First-principles data

[r2SCAN meta-GGA] GaAs, Te_As–Si_As pair, charge 0: net Bader charge of one gallium atom located 1.5 Å from the centre of the defect = 0.45 e, average Bader charge of 2 Ga atoms 3.1 Å from the defect center = 0.50 e, average Bader charge of 2 Ga atoms 3.3 Å from the defect center = 0.65 e, net Bader charge of one gallium atom located 4.2 Å from the centre of the defect = 0.50 e, average Bader charge of 2 As atoms 4.5 Å from the defect center = -0.67 e, net Bader charge of one gallium atom located 4.5 Å from the centre of the defect = 0.65 e
[HSE06 hybrid DFT] Ge, Tiᵢ, at the measured lattice, charge +1, spin 3/2, about Td symmetry, nucleus: Ge with 4 Ge at 2.44 to 2.52 Å and 1 Ti at 2.88 Å, 2.88 Å from the atom with the most spin, mean of 6 alike: integrated spin magnetization in the atom's Voronoi volume = 0.099 electrons, spin-up minus spin-down p occupation in the atom's PAW sphere = 0.037 electrons, d-orbital spin population in the atom's PAW sphere = 0.002 electrons
[r2SCAN+rVV10] free-standing HfO₂ slab (parent phase: polar orthorhombic Pca21, orientation: (100), cation layers: 6), polar axis c, 1×2 cell, bare, doped with 1 Nb for Hf and 1 N for O per 51 Å² cell, dopants in the second cation layer (remark: not checked against measurements; the doped film is only metastable): layer-resolved mean bond-vector change on doping, cation layer 1 from the dopant side = 0.08 angstrom, layer-resolved mean bond-vector change on doping, cation layer 2 from the dopant side = 0.11 angstrom, layer-resolved mean bond-vector change on doping, cation layer 3 from the dopant side = 0.04 angstrom, layer-resolved mean bond-vector change on doping, cation layer 4 from the dopant side = 0.01 angstrom, layer-resolved mean bond-vector change on doping, cation layer 5 from the dopant side = 0.01 angstrom, layer-resolved mean bond-vector change on doping, cation layer 6 from the dopant side = 0.00 angstrom
[r2SCAN ΔSCF on r2SCAN+rVV10 geometries] hydroxylated m-ZrO₂(-111) at a bridging OH coverage of 4.5 nm⁻², O atom (bonded to C) of intact adsorbed CO, coverage 0.75 per nm² (remark: its lab check passed, but had no case like this; less sure, as electrons probably drifted into a level that the hole pulls down): binding energy Eb of the oxygen 1s level with respect to the vacuum level of the surface without adsorbates (calibrated to one measured line) = 540.25 eV, O 1s BE shift from the substrate signal = 5.59 eV, O 1s core-level shift from the substrate line (final-state part only) = 1.55 eV
[HSE06 hybrid DFT] ordered Hf₀.₅Zr₀.₅O₂ [Pc, No. 7], Mg_Hf–C_O pair, polar orthorhombic phase, Hf and Zr in alternate (001) planes, charge +1, spin 1/2, on the O site with 2 Hf and 1 Zr at a mean 2.11 Å, about C1 symmetry, nucleus: O with 1 Mg at 2.03 Å, 2 Zr at 2.15 to 2.17 Å and 1 Hf at 2.22 Å, 3.22 Å from the atom with the most spin (remark: this charge is never the stable one): spin-up minus spin-down p occupation in the atom's PAW sphere = 0.009 electrons
[HSE06 + transition-state theory with a kT/h prefactor] a Si dangling bond (backed by one Ge, one O and one Si) near the interface of HfO2/SiO2 on Si0.5Ge0.5(001) strained to Si, 0.7 Å into the Si0.5Ge0.5 from interface 1, the upper (001) face of Si0.5Ge0.5 against SiO2, total charge 0, reaction: Si-H → H in one of that atom's back bonds (remark: one path at one site in one model; this method missed its lab check): log10(k_forward [s⁻¹]), ZPE included, at 125 °C = -14.3, log10(k_forward [s⁻¹]), ZPE included, at 400 °C = -2.9
[binary-encounter-Bethe (BEB) theory on Hartree-Fock orbitals with an ωB97M-V threshold] gaseous NbHEt4, name: tetraethylhydridoniobium (remark: not checked against measurements): maximum total electron ionization cross section σ_max = 28.2 Å², electron energy at the peak of the ionisation cross section = 72 eV
[r2SCAN meta-GGA] interfacial Ni in the coincidence cell of Cu(111) on Ta-terminated trigonal Ta₂N(0001), one solute atom per 0.72 nm², matched at 13:9 surface cells, rotated by 13.9°, Ta2N strained by -1.2% and -1.2% (remark: not checked against measurements; an idealized interface, with no sites tried inside the Ta2N): impurity segregation energy from substitutional solution in bulk copper, energetically most favourable site (negative if bound) = -0.26 eV
[r2SCAN meta-GGA] amorphous In-Ga-Zn-O (In:Ga:Zn = 5:1:3), In atom (bonded to 6 O; 3.95 Å from the defect) at an O vacancy holding one H (charge +1; as H on metal; the missing O was bonded to 2 In and 2 Zn; nearest metals Zn at 1.8 Å, In at 2.2 Å, In at 2.2 Å, Zn at 2.9 Å and Zn at 3.5 Å) (remark: not checked against measurements; a learned potential made the glass; without the cell's charged background, about 0.2 eV higher per unit of positive charge; with the core hole its sign may differ): initial-state In 1s core-level shift (CLS) from the mean In binding energy in the defect-free film = -0.07 eV, In 1s binding energy shift without final-state effects, relative to the same atom in the absence of the defect = -0.04 eV
[TASK] Zn vacancy near the interface of amorphous Al2O3 on ZnO(11-20), 2.3 Å into the ZnO from interface 1 (remark: one site in one model; a metastable level in HSE06; the same calculation in HSE06 missed its lab check): +1/0 trap level above the ZnO valence band edge = 0.31 eV
[rev-vdW-DF2] Al(CH₃)₃_ads + CuCl_ads → Al(CH₃)₃Cl_ads + Cu_ads on mixed Al/Cu-terminated η2-CuAl(001) (b < c < a) (remark: this method missed its lab check; only an estimate, as no saddle converged; further bonds break past the saddle): barrier height from the separately adsorbed reactants = 0.70 eV
[DD-RSH-CAM] trigonal YOF, Be_Y (remark: a further charge may be stable; this method missed its lab check): lowest stable charge state q = -1 e
[rev-vdW-DF2] dissociation of adsorbed H₂ into 2 adsorbed H on Si-terminated tetragonal WSi₂(112) precovered with N at 9.6 atoms/nm², 1.24 nm² cell (remark: this method missed its lab check on clean surfaces' barriers; the surface itself rearranges; the layer rearranges into a lower form than its reference; the layer has a lower arrangement that the search missed; counts from the reactant's rearranged layer; the top may be too high, as its layer is in a higher form than the reactant's; may include a further rebuilding of the surface): activation energy (Ea) relative to the adsorbed reactant state = 1.22 eV
[PBEsol on r2SCAN+rVV10 geometries] ferroelectric Pca2_1 Hf₀.₅Zr₀.₅O₂(111) film sandwiched between Ru(0001) electrodes under short-circuit conditions, 6 cation planes thick, ordered alloy, hcp Ru strained to fit the film, abrupt single-domain model, polarization counted from cubic fluorite, with Sn in place of all the outermost cations at its top interface (remark: not checked against measurements): change in mean electron barrier of both interfaces on polarization reversal (Pup − P_down) = -0.26 eV, ΔE (Pup state minus P_down state) = -0.39 J m⁻²
[r2SCAN with semicore states] amorphous Ga-Zn-O with Ga:Zn = 2:1, O atom (bonded to 1 Ga and 3 Zn at 1.92 to 2.12 Å), defect-free, quenched sample 5 (remark: such values missed their lab check; a learned potential made the glass): oxygen-17 quadrupolar coupling C_Q = -1.35 MHz
[TASK] near-interface hydrogen interstitial in a-Al₂O₃/bixbyite-In₂O₃(001), 0.6 Å into the amorphous Al2O3 from interface 2, bonded to 1 O at charge +1, bonded to 2 Al at charge -1 (remark: one site in one model; its depth differs with its charge; the same calculation in HSE06 missed its lab check): Hubbard U of the defect level, U_eff, with q = 0 as the middle charge state = -3.94 eV
[PBEsol on rescaled r2SCAN geometries] Al [Fm-3m, No. 225], S–vacancy complex, vacancies in equilibrium, under 1 bar each of H2S and H2, if no compound forms (remark: not checked against measurements): log₁₀ ceq (dissolved S atoms per host atom, T = 100 °C) = -8.4, log₁₀ ceq (dissolved S atoms per host atom, T = 400 °C) = -5.0, log₁₀ ceq (dissolved S atoms per host atom, T = 800 °C) = -3.3
[r2SCAN+rVV10] ferroelectric Pca2_1 ZrO₂(111) film sandwiched between Ru(0001) electrodes under short-circuit conditions, 6 cation planes thick, hcp Ru strained to fit the film, abrupt single-domain model, polarization counted from cubic fluorite, with 1/2 O added and 1/2 H added for each outermost cation at its top interface, polarized toward the top interface, planes counted from the interface that the polarization points away from (remark: not checked against measurements): avg. cation Bader charge, cation plane no. 1 = 2.58 e, avg. cation Bader charge, cation plane no. 2 = 2.68 e, avg. cation Bader charge, cation plane no. 3 = 2.68 e, avg. cation Bader charge, cation plane no. 4 = 2.68 e, avg. cation Bader charge, cation plane no. 5 = 2.68 e, avg. cation Bader charge, cation plane no. 6 = 2.63 e
[r2SCAN+rVV10] La/Nb co-substituted Pca2₁ ZrO₂ (La on 6.25% of cation sites, Nb on 6.25% of cation sites), (001) film at +2% biaxial strain, one quasi-random Zr28La2Nb2O64 cell, uniform polarization reversal with the polar and spacer layers swapping roles: volume per cation at the transition state = 35.77 Å3, computed electronic band gap (at the transition state) = 3.76 eV
[r2SCAN meta-GGA] ZnO (P63mc) with Lu on 1.39% of the Zn sites (5.9×10²⁰ cm⁻³), periodic array of neutral dopants, at the undoped r2SCAN lattice, no spin-orbit coupling (remark: not checked against measurements): electron–dopant scattering potential (rms matrix element × cell volume) for states 0.40 Å⁻¹ apart and 0.54 eV from the band edge = 32 eV Å³
[TASK on r2SCAN geometries] cubic SrTiO₃ (Pm-3m) doped with La on 3.7% of the Sr sites (6.2×10²⁰ cm⁻³), periodic array of neutral dopants, at the undoped r2SCAN lattice, no spin-orbit coupling (remark: not checked against measurements; forms that distort the whole host were lower): height of the Fermi level above the conduction band bottom for rigid-band doping of the pure crystal to the same free-electron density = 0.102 eV, DOS at the Fermi level in the rigid-band approximation (undoped host, same electron density) = 1e+22 per eV per cm³
[r2SCAN on r2SCAN+rVV10 geometries] bare hexagonal La₂O₃(0001) surface, O atom (bonded to C, and to La of the surface; one of 3 alike) of intact adsorbed Mo(CO)6, coverage 0.83 per nm² (remark: a bond of the surface opens; a little less sure, as it converged slowly): final-state partial charge on O from Bader analysis, including the charge of the core hole = -0.73 e, adsorbate Bader electron gain in the core-hole state (overstates charge transfer) = 0.14
[harmonic transition-state theory on r2SCAN+rVV10//rev-vdW-DF2] the reaction SiH2I2* → SiHI2* + H* on Ni-terminated δ-Ni2Si(100) (axes b < a < c) precovered with 2.9 CH2CHCH2 per nm², 1.05 nm² cell (remark: the same calculation in rev-vdW-DF2 missed its lab check on clean surfaces' barriers; the layer rearranges into a higher form than its reference, and a lower one may exist): log10(k_rev/s⁻¹) at 300 °C, per site at unit coverages = 8.0, log10 of the reactive sticking coefficient at 300 °C, neglecting site blocking by the layer = 0.0
[r2SCAN+rVV10//rev-vdW-DF2] atomic Cl adsorbed on Ni/Si-terminated NiSi(111) precovered with 1.9 Me-amd per nm², 1.54 nm² cell, Me-amd: N,N'-dimethylacetamidinate (remark: the same calculation in rev-vdW-DF2 missed its lab check on clean surfaces; the layer rearranges into a higher form than its reference, and a lower one may exist; the search may have missed a lower arrangement of the layer): adsorption energy E_ads (negative = bound) = -3.71 eV
[HSE06 hybrid DFT] wurtzite AlN [P63mc], Ga on Al's site next to interstitial N, charge +1, spin 1, about Cs symmetry, nucleus: Al with 4 N at 1.84 to 1.88 Å, 2.62 Å from the atom with the most spin, mean of 2 alike (remark: the isotropic part lacks core polarization): principal ²⁷Al hyperfine coupling of smallest magnitude = 17.9 MHz, aluminum-27 A-tensor principal value ranked second by magnitude = 18.2 MHz, largest-magnitude principal value of the ²⁷Al hyperfine tensor = 31.5 MHz
[rev-vdW-DF2] amorphous InGaZnO₄ with a surface OH density of 6.9 nm⁻², band of the rock of CH3 bonded to C (the 2nd highest in wavenumber of 3 such; 2 modes per cell) at the reacting site before the step O-H* + O-SiH2(NHtBu)* → (O)2SiH2* + tBuNH2 (earlier: SiH2(NHtBu)2 binds at O-H and loses NHtBu as tBuNH2), 1.2 nm² cell (remark: such values missed their lab check in r2SCAN+rVV10; one small patch, and a learned potential made the glass): intensity-weighted mean harmonic frequency = 1026 cm^-1
[RPBE on r2SCAN+rVV10 geometries] polar o-phase (Pca21) Hf₀.₅Zr₀.₅O₂ (111) layer between two grounded Ir (111) contacts, 6 cation planes thick, ordered alloy, fcc Ir strained to fit the film, abrupt single-domain model, polarization counted from cubic fluorite, with 1 O added for each outermost cation at its top interface, polarized away from the top interface (remark: not checked against measurements; includes any change in the interface's reconstruction): formation energy of the O-rich interface from the stoichiometric one, referenced to O₂ at 0 K without correction = -0.64 eV per O added
[r2SCAN meta-GGA] C [Fd-3m, No. 227], S_C at the 30° Shockley partial, Burgers vector 1/6⟨112⟩, line along ⟨110⟩, glide plane (111), core structure: glide set, with its core atoms paired along the line, one defect per 10.1 Å of line: shortest interatomic distance from S in the bulk crystal (charge state +1) = 1.68 angstrom, Lowdin charge of S, bulk defect in charge state +1 = 1.29 e, local magnetic moment of S in the bulk host, charge state +1 (Hirshfeld partitioning) = 0.34 μ_B
[DFT (PBEsol)] α-cristobalite SiO2(101) with 4.9 single silanols per nm², band of the Si-O stretch of OH bonded to Si (mixed with the motion of the slab's own bonds; 2 modes per cell) at the reacting site before the step O-HfI3* + NH3 → O-HfI2(NH2)* + HI (earlier: HfI4 binds at O-H and loses I as HI), 1.6 nm² cell (remark: such values missed their lab check in r2SCAN+rVV10): intensity-weighted mean harmonic frequency = 957 cm^-1
[DD-PBE0 on HSE06 geometries] 3C-SiC, vanadium-for-Si substitution, 3C polytype, charge -1, spin 1, about Td symmetry, nucleus: C with 4 Si at 1.87 to 1.89 Å, 4.78 Å from the atom with the most spin, mean of 12 alike: carbon-13 contact hyperfine coupling = 1.13 MHz, ¹³C anisotropic hyperfine parameter b (A∥ = a + 2b) = 0.16 MHz, integrated spin magnetization in the atom's Voronoi volume = 0.001 electrons
[r2SCAN meta-GGA] Si(100)-(2×1), with one Br on each dimer atom, one impact of a neutral 25 eV Cl atom, incident along the normal, aimed at a point 0.1 Å from the highest Si atom, on a line that passes 0.77 Å from Br 2.1 Å above the top and 0.10 Å from Si at the top, slab at 0 K, at the moment of the greatest force on the projectile (remark: not checked against measurements; one trajectory, not a mean): PE vs. resting slab + distant projectile = 12.75 eV
[r2SCAN+rVV10] unsupported (001) slab of rutile GeO₂ (space group P42/mnm) containing 10 cation layers, 2×2 cell, with 4 H2O taken up on each face per 78 Å² cell (remark: not checked against measurements; sensitive to the arrangement of H; the k-mesh can miss a band edge): IP (average of both sides) = 6.46 eV, electron affinity averaged over both surfaces = 3.72 eV, computed electronic band gap (counting any surface states) = 2.74 eV